First-principles data

Hf6N5 [C2/m], neutral N monovacancy (site 2 of 3), periodic cell with 33 atoms
functional: r²SCAN
mean radial displacement of the defect's first coordination shell (positive outward): 0.009 Å
largest displacement of a host atom: 0.056 Å

Ag2Cu [P4/mmm], neutral Cu monovacancy, periodic cell with 24 atoms
functional: r²SCAN
remark: doubtful: the cell, or its vacuum, may be too small for this result
mean radial displacement of the defect's first coordination shell (positive outward): -0.029 Å
largest displacement of a host atom: 0.051 Å

Y2VIr3 [R-3m], neutral Ir-on-vanadium antisite defect, periodic cell with 24 atoms
functional: r²SCAN
remark: doubtful: the result may have an error that comes from the set-up or the analysis
mean radial displacement of the defect's first coordination shell (positive outward): 0.079 Å

HfNbMnCo [F-43m], neutral Mn-on-Co antisite defect, periodic cell with 32 atoms
functional: PBEsol
mean radial displacement of the defect's first coordination shell (positive outward): -0.011 Å
largest displacement of a host atom: 0.030 Å

WMo3S6Te2 [P-6m2], neutral Mo monovacancy (next to 6 S), periodic cell with 36 atoms
functional: r²SCAN+rVV10
mean radial displacement of the defect's first coordination shell (positive outward): 0.053 Å
largest displacement of a host atom: 0.329 Å

Pd2SnTe3Se3 [Cm], neutral Pd monovacancy (site 1 of 2), periodic cell with 27 atoms
functional: PBEsol
remark: doubtful: the cell, or its vacuum, may be too small for this result
mean radial displacement of the defect's first coordination shell (positive outward): 0.122 Å

PtCu2Al [C2/m], neutral Cu-on-Al antisite defect, periodic cell with 36 atoms
functional: r²SCAN
mean radial displacement of the defect's first coordination shell (positive outward): -0.009 Å
largest displacement of a host atom: 0.069 Å

SrLaCuTe3 [P-1], neutral La-on-Sr antisite defect, periodic cell with 36 atoms
functional: r²SCAN
mean radial displacement of the defect's first coordination shell (positive outward): -0.048 Å
largest displacement of a host atom: 0.083 Å

In4Al3P5Sb2 [Cm], neutral Al vacancy (site 3 of 3), 42-atom cell
functional: r²SCAN
mean radial displacement of the defect's first coordination shell (positive outward): -0.239 Å
largest displacement of a host atom: 0.402 Å

CaPdAlSi2 [I-4m2], neutral Pd monovacancy, periodic cell with 45 atoms
functional: r²SCAN
mean radial displacement of the defect's first coordination shell (positive outward): -0.039 Å
largest displacement of a host atom: 0.044 Å

Ir3InAl2 [P4/mmm], neutral Ir monovacancy (8-fold site), periodic cell with 24 atoms
functional: r²SCAN
mean radial displacement of the defect's first coordination shell (positive outward): -0.029 Å
largest displacement of a host atom: 0.029 Å

Cd4ZnTe5 [Cm], neutral Te monovacancy (site 1 of 5), periodic cell with 30 atoms
functional: r²SCAN
mean radial displacement of the defect's first coordination shell (positive outward): -0.068 Å
largest displacement of a host atom: 0.921 Å

In3Al2N5 [R-3m], neutral In vacancy (site 2 of 2), 40-atom cell
functional: r²SCAN
mean radial displacement of the defect's first coordination shell (positive outward): 0.099 Å
largest displacement of a host atom: 0.137 Å

TaIrZn2 [I-4m2], neutral Ir-on-Zn antisite (site 2 of 2), 32-atom cell
functional: r²SCAN
mean radial displacement of the defect's first coordination shell (positive outward): -0.006 Å
largest displacement of a host atom: 0.106 Å

Ca3Au9Sn2 [C2/m], neutral Au-on-Sn antisite defect, periodic cell with 28 atoms
functional: r²SCAN
mean radial displacement of the defect's first coordination shell (positive outward): -0.008 Å
largest displacement of a host atom: 0.116 Å

Ga5Al3P2As6 [Pm], neutral Al vacancy (site 1 of 3), 32-atom cell
functional: r²SCAN
mean radial displacement of the defect's first coordination shell (positive outward): -0.053 Å
largest displacement of a host atom: 0.121 Å

Tl3In2I5 [C2/m], neutral In-on-Tl antisite (site 2 of 2), 30-atom cell
functional: r²SCAN
mean radial displacement of the defect's first coordination shell (positive outward): -0.021 Å
largest displacement of a host atom: 0.026 Å

CdZn5S3Se3 [R3], neutral S monovacancy (site 2 of 3), periodic cell with 24 atoms
functional: HSE06
mean radial displacement of the defect's first coordination shell (positive outward): -0.001 Å
largest displacement of a host atom: 0.754 Å

NaLa2TlTe4 [P2/m], neutral Tl vacancy, 32-atom cell
functional: r²SCAN
mean radial displacement of the defect's first coordination shell (positive outward): 0.005 Å
largest displacement of a host atom: 0.070 Å

In8Te3Se4S [P3m1], neutral S-on-Te antisite (site 2 of 3), 48-atom cell
functional: r²SCAN+D3(BJ)
mean radial displacement of the defect's first coordination shell (positive outward): -0.137 Å
largest displacement of a host atom: 0.137 Å

Ti2CuAl3 [P3m1], neutral Al monovacancy (site 2 of 3), periodic cell with 24 atoms
functional: r²SCAN
mean radial displacement of the defect's first coordination shell (positive outward): -0.004 Å
largest displacement of a host atom: 0.054 Å

CeNi4B [P6/mmm], neutral B monovacancy, periodic cell with 36 atoms
functional: r²SCAN
mean radial displacement of the defect's first coordination shell (positive outward): 0.010 Å
largest displacement of a host atom: 0.069 Å

TiRh4Zn2Ge [P4/mmm], neutral Ti-on-Rh antisite defect, periodic cell with 32 atoms
functional: r²SCAN
mean radial displacement of the defect's first coordination shell (positive outward): 0.050 Å
largest displacement of a host atom: 0.071 Å

Ga6P4AsSb [Pm], neutral P monovacancy (site 2 of 4), periodic cell with 24 atoms
functional: r²SCAN
mean radial displacement of the defect's first coordination shell (positive outward): -0.137 Å
largest displacement of a host atom: 0.539 Å

Ag5Al4 [I4/mmm], neutral Al monovacancy, periodic cell with 27 atoms
functional: r²SCAN
mean radial displacement of the defect's first coordination shell (positive outward): -0.029 Å
largest displacement of a host atom: 0.138 Å

ScNiGa5 [P4/mmm], neutral Ni vacancy, 28-atom cell
functional: r²SCAN
mean radial displacement of the defect's first coordination shell (positive outward): -0.099 Å
largest displacement of a host atom: 0.100 Å

MgAl2GeN4 [I-42m], neutral Al-on-Mg antisite defect, periodic cell with 40 atoms
functional: r²SCAN
mean radial displacement of the defect's first coordination shell (positive outward): -0.133 Å
largest displacement of a host atom: 0.133 Å

Cd5ZnS4Se2 [Cm], neutral Cd monovacancy (site 2 of 5), periodic cell with 24 atoms
functional: r²SCAN
mean radial displacement of the defect's first coordination shell (positive outward): -0.074 Å
largest displacement of a host atom: 0.171 Å

HfMo2 [Fd-3m], neutral Mo vacancy, 24-atom cell
functional: r²SCAN
mean radial displacement of the defect's first coordination shell (positive outward): -0.119 Å
largest displacement of a host atom: 0.120 Å

Bi2Sb4Se4Te5 [P1], neutral Se-on-Sb antisite defect (site 2 of 4), periodic cell with 30 atoms
functional: r²SCAN+D3(BJ)
mean radial displacement of the defect's first coordination shell (positive outward): 0.075 Å
largest displacement of a host atom: 0.636 Å

Ca2AgGa6Sn [P-4m2], neutral Ag-on-Ca antisite, 30-atom cell
functional: PBEsol
mean radial displacement of the defect's first coordination shell (positive outward): -0.004 Å
largest displacement of a host atom: 0.135 Å

Sc2ZnO4 [R3m], neutral Sc vacancy (6-fold site), 28-atom cell
functional: r²SCAN
mean radial displacement of the defect's first coordination shell (positive outward): 0.183 Å
largest displacement of a host atom: 0.258 Å